DFT results

When a 2D form of ordered GeSe₀.₅Te₀.₅ is calculated with PBEsol (remark: doubtful), the ionization potential is 4.16 eV.

We ran r2SCAN on the (001) face of Tl₂BeGeTe₄ in I4̄2m (film thickness 9.8 Å) and found that its ionization potential is 4.95 eV.

When a 2D form of ordered Sn₀.₅Ge₀.₅Bi₂Te₄ is calculated with N12, the ionization potential is 4.63 eV.

When the (110) face of Zr₂Lu₂O₇ in C2/m (film thickness 5.4 Å) is calculated with r2SCAN, the ionization potential is 6.78 eV.

When the (11-20) surface of RbMgRhCl6 in P312 (6.2 Å film) is calculated with TM, the ionization potential is 6.86 eV.

When the (100) face of ZnSb₂ in P4₃2₁2 (film thickness 8.9 Å) is calculated with LDA, the ionization potential is 5.04 eV.

When a 2D form of AuHS in Aem2 (3-layer) is calculated with LDA, the ionization potential is 5.02 eV.

When the (001) face of gamma-manganese dioxide in C2/m (film thickness 10.5 Å) is calculated with HSE06 (remark: not the ground state), the ionization potential is 8.48 eV.